HSE06 run on K3V(O2)4 [I-42m] finished: calculated VBM–CBM gap = 3.06 eV